{"formula": "monoclinic TaW2GeSi5", "sg": "Cm, monoclinic", "xc": "PBE", "computed band gap [eV]": 0.00}
{"formula": "rhombohedral NdRbTe2", "sg": "R-3m, rhombohedral", "case": "keeping the KNdTe2 lattice", "xc": "PBEsol", "computed band gap [eV]": 0.00}
{"formula": "monoclinic Ag5In3O4", "sg": "C2/m, monoclinic", "xc": "HSE06", "computed band gap [eV]": 0.00}
{"formula": "CoNiGeSi", "sg": "Pmc21", "case": "-3% uniaxial strain along [001]", "xc": "SCAN", "computed band gap [eV]": 0.00}